Computed values

Task: estimate the r2SCAN result for a neutral Al-on-P antisite in NiAs-type AlP (space group P63/mmc) (72-atom cell).
Answer: D(E) averaged from about 0.4 eV below to about 0.4 eV above EF 0.121 states/eV per atom

Q: What does r2SCAN+rVV10 give for the Pb(Fe) defect in tetragonal Fe₂B (space group I4/mcm, No. 140) (1 in 16)?
A: The D(E) averaged from about 0.4 eV below to about 0.4 eV above EF is 0.499 states/eV per atom, the spin polarisation of the electronic states near the Fermi level is -42.54 %, the net spin magnetic moment per cell is 33.84 μ_B and the maximum local spin moment is 2.613 μ_B.

Task: estimate the r2SCAN+SOC result for IrCaSr₂ (space group Pnma, No. 62).
Answer: D(E) averaged from about 0.4 eV below to about 0.4 eV above EF 0.527 states/eV per atom

Q: What does r2SCAN+rVV10 give for L12 Ir₃Ta (space group Pm3̄m, No. 221)?
A: The D(E) averaged from about 0.4 eV below to about 0.4 eV above EF is 0.347 states/eV per atom.

Task: estimate the r2SCAN result for the Sb(Au)⁰ defect in AuNi₃Sb₈ (space group R3̄, No. 148) (48-atom cell).
Answer: D(E) averaged from about 0.4 eV below to about 0.4 eV above EF 0.386 states/eV per atom

Q: What does HSE06 give for Cu₂NiCo₃ (space group Pm, No. 6)?
A: The D(E) averaged from about 0.4 eV below to about 0.4 eV above EF is 0.299 states/eV per atom, the spin polarisation of the electronic states near the Fermi level is -24.16 % and the maximum local spin moment is 2.317 μ_B.

Task: estimate the r2SCAN result for the Co(Ca)⁰ defect in Co₄LaCa (space group F4̄3m, No. 216) (24-atom cell).
Answer: D(E) averaged from about 0.4 eV below to about 0.4 eV above EF 0.809 states/eV per atom, spin polarisation of the electronic states near the Fermi level -60.93 %, net spin magnetic moment per cell 22.3 μ_B and maximum local spin moment 1.767 μ_B

Q: What does HSE06 give for Nb substituting for V (site 2 of 4) in HfTa3V4C8 (space group Pm) (1 in 8)?
A: The D(E) averaged from about 0.4 eV below to about 0.4 eV above EF is 0.317 states/eV per atom.

Q: What does HSE12s give for the Caᵢ⁰ defect in Ga₃Au₄CaSr₂ (space group P4̄m2, No. 115) (30-atom cell)?
A: The D(E) averaged from about 0.4 eV below to about 0.4 eV above EF is 0.405 states/eV per atom.

Q: What does HSE06 give for InAg₂Sc (space group Fm3̄m, No. 225) (remark: doubtful)?
A: The D(E) averaged from about 0.4 eV below to about 0.4 eV above EF is 0.371 states/eV per atom.

Q: What does OFR2 give for FeAg4Pd2Cu2 (space group Cm)?
A: The D(E) averaged from about 0.4 eV below to about 0.4 eV above EF is 0.477 states/eV per atom, the spin polarisation of the electronic states near the Fermi level is -41.76 % and the maximum local spin moment is 3.052 μ_B.

Q: What does r2SCAN give for Zr₂TiHfO₂ (space group Pm, No. 6)?
A: The D(E) averaged from about 0.4 eV below to about 0.4 eV above EF is 0.325 states/eV per atom, the G_VRH is 104.4 GPa, the E_Hill is 262.0 GPa, the alloy formation enthalpy from the P3m1 parent compounds HfZrO and TiZrO is 6.873 meV atom⁻¹, the νH is 0.255 and the longitudinal sound speed in the polycrystalline material is 6.231 km s⁻¹.